First-principles data

1. BaMgRhIn3 (space group Pmma), neutral Rh vacancy, Rh-rich: DFT-r2SCAN unrelaxed formation energy 1.72 eV, change of net moment 0.0 μB
2. Ta2CS2 (space group P-3m1): r2SCAN+rVV10 calculated layer band gap 0.00 eV